{"compound": "monoclinic Ga2O3 (100) with a MgSiAs2 (001) overlayer", "method": "r2SCAN+rVV10 with HSE06 band edges", "valence offset (film less substrate) [eV]": 2.74, "conduction offset (film less substrate) [eV]": 0.325}
{"compound": "GeSe (100) with a trigonal GeO2 (10-11) overlayer", "method": "r2SCAN+rVV10 with HSE06 band edges", "valence offset (film less substrate) [eV]": -3.39, "conduction offset (film less substrate) [eV]": 0.711}
{"compound": "SrH2 (100) with an AlGaN2 (100) [wurtzite (11-20)] overlayer", "method": "r2SCAN+rVV10 with HSE06 band edges", "valence offset (film less substrate) [eV]": 0.705, "conduction offset (film less substrate) [eV]": 0.883}
{"compound": "SiSe2 (110) with a Cs2O (10-14) overlayer", "method": "r2SCAN+rVV10 with HSE06 band edges", "valence offset (film less substrate) [eV]": 1.87, "conduction offset (film less substrate) [eV]": 1.48}
{"compound": "tetragonal HfO2 (100) with a CuBS2 (101) overlayer, lattice match 2", "method": "r2SCAN+rVV10 with HSE06 band edges", "valence offset (film less substrate) [eV]": 2.28, "conduction offset (film less substrate) [eV]": -1.28}
{"compound": "Xe (100) with a ScPdSb (100) overlayer, lattice match 4", "method": "r2SCAN+rVV10 with HSE06 band edges", "valence offset (film less substrate) [eV]": 5.40, "conduction offset (film less substrate) [eV]": -1.17}
{"compound": "SnTe (100) with a Cu2HgSiTe4 (001) overlayer", "method": "r2SCAN+rVV10 with HSE06 band edges", "valence offset (film less substrate) [eV]": -0.528, "conduction offset (film less substrate) [eV]": -0.0893}
{"compound": "Pnna GeAsSe(001) on Pna21 CdP2(010)", "method": "r2SCAN+rVV10 with HSE06 band edges", "valence offset (film less substrate) [eV]": -1.79, "conduction offset (film less substrate) [eV]": -1.63}
{"compound": "Pmn21 Cu2ZnSiS4(010) on P-3m1 Ge2Sb2Te5(0001)", "method": "r2SCAN+rVV10 with HSE06 band edges", "valence offset (film less substrate) [eV]": -1.07, "conduction offset (film less substrate) [eV]": 1.29}
{"compound": "Fm-3m NaF(100) on P63mc MgTe(10-10)", "method": "r2SCAN+rVV10 with HSE06 band edges", "valence offset (film less substrate) [eV]": -4.98, "conduction offset (film less substrate) [eV]": 0.741}
{"compound": "Fd-3m Si(110) on R-3c AlF3(10-14)", "method": "r2SCAN+rVV10 with HSE06 band edges", "valence offset (film less substrate) [eV]": 6.08, "conduction offset (film less substrate) [eV]": -3.55}
{"compound": "I4/mmm CaO2(001) on R-3m NaInSe2(11-20)", "method": "r2SCAN+rVV10 with HSE06 band edges", "valence offset (film less substrate) [eV]": -0.870, "conduction offset (film less substrate) [eV]": 2.46}
{"compound": "SrTiO3 (100) with a ScF3 (110) overlayer, lattice match 3", "method": "r2SCAN+rVV10 with HSE06 band edges", "valence offset (film less substrate) [eV]": -3.19, "conduction offset (film less substrate) [eV]": 2.26}
{"compound": "hexagonal MoTe2 (0001) with a CaMg2Sb2 (0001) overlayer", "method": "r2SCAN+rVV10 with HSE06 band edges", "valence offset (film less substrate) [eV]": 1.06, "conduction offset (film less substrate) [eV]": 1.02}
{"compound": "cubic ZnS (110) with a Bi2Al4O9 (001) overlayer", "method": "r2SCAN+rVV10 with HSE06 band edges", "valence offset (film less substrate) [eV]": -0.923, "conduction offset (film less substrate) [eV]": -0.467}
{"compound": "Tm2O3 (110) with a TiS2 (0001) overlayer", "method": "r2SCAN+rVV10 with HSE06 band edges", "remark": "4f levels left out", "valence offset (film less substrate) [eV]": 0.720, "conduction offset (film less substrate) [eV]": -4.31}
{"compound": "R-3c LaAlO3(10-14) on I-43d Sc4C3(110), fit 3", "method": "r2SCAN+rVV10 with HSE06 band edges", "valence offset (film less substrate) [eV]": -4.17, "conduction offset (film less substrate) [eV]": 0.108}
{"compound": "Ba2BiSbO6 (11-20) with a Li2Se (110) overlayer", "method": "r2SCAN+rVV10 with HSE06 band edges", "valence offset (film less substrate) [eV]": 0.539, "conduction offset (film less substrate) [eV]": 1.51}
{"compound": "BaZnO2 (10-10) with an AgScSe2 (0001) overlayer", "method": "r2SCAN+rVV10 with HSE06 band edges", "valence offset (film less substrate) [eV]": 1.76, "conduction offset (film less substrate) [eV]": -0.874}
{"compound": "Ge (110) with a cubic CsPbBr3 (110) overlayer, lattice match 2", "method": "r2SCAN+rVV10 with HSE06 band edges", "valence offset (film less substrate) [eV]": -0.562, "conduction offset (film less substrate) [eV]": -0.211}
{"compound": "F-43m CdTe(100) on Fm-3m GeTe(100)", "method": "r2SCAN+rVV10 with HSE06 band edges", "valence offset (film less substrate) [eV]": -0.667, "conduction offset (film less substrate) [eV]": 0.342}
{"compound": "InGaSb2 (100) [zincblende (110)] with a BaCeO3 (001) overlayer, lattice match 3", "method": "r2SCAN+rVV10 with HSE06 band edges", "valence offset (film less substrate) [eV]": -3.14, "conduction offset (film less substrate) [eV]": 0.642}
{"compound": "Cmcm InVO4(010) on R-3m RbLuS2(0001)", "method": "r2SCAN+rVV10 with HSE06 band edges", "valence offset (film less substrate) [eV]": -3.70, "conduction offset (film less substrate) [eV]": -2.28}
{"compound": "Bi2MoO6 (120) with an YTaO4 (001) overlayer", "method": "r2SCAN+rVV10 with HSE06 band edges", "valence offset (film less substrate) [eV]": -0.505, "conduction offset (film less substrate) [eV]": 2.08}
{"compound": "BaSe3 (100) with a GaGeTe (0001) overlayer", "method": "r2SCAN+rVV10 with HSE06 band edges", "valence offset (film less substrate) [eV]": 0.954, "conduction offset (film less substrate) [eV]": -0.0997}
{"compound": "BaO2 (110) with an InP (110) overlayer, lattice match 2", "method": "r2SCAN+rVV10 with HSE06 band edges", "valence offset (film less substrate) [eV]": 1.45, "conduction offset (film less substrate) [eV]": -1.03}
{"compound": "SrS2 (001) with a CaNb2O4 (100) overlayer, lattice match 2", "method": "r2SCAN+rVV10 with HSE06 band edges", "valence offset (film less substrate) [eV]": 1.09, "conduction offset (film less substrate) [eV]": 0.804}
{"compound": "RuGe (100) with an AlN (10-10) overlayer", "method": "r2SCAN+rVV10 with HSE06 band edges", "valence offset (film less substrate) [eV]": -2.51, "conduction offset (film less substrate) [eV]": 2.58}
{"compound": "Ba2Bi2O5 (100) with a SrMg2N2 (0001) overlayer", "method": "r2SCAN+rVV10 with HSE06 band edges", "valence offset (film less substrate) [eV]": 1.35, "conduction offset (film less substrate) [eV]": 1.56}
{"compound": "Fdd2 PdF4(010) on P63mc ZnO(10-10)", "method": "r2SCAN+rVV10 with HSE06 band edges", "valence offset (film less substrate) [eV]": -0.815, "conduction offset (film less substrate) [eV]": -0.381}
{"compound": "CuInSe2 (110) with a BaTe2 (112) overlayer", "method": "r2SCAN+rVV10 with HSE06 band edges", "valence offset (film less substrate) [eV]": 0.302, "conduction offset (film less substrate) [eV]": 0.640}
{"compound": "Ta2O5 (100) with a WS2 (0001) overlayer", "method": "r2SCAN+rVV10 with HSE06 band edges", "valence offset (film less substrate) [eV]": 3.15, "conduction offset (film less substrate) [eV]": -0.0331}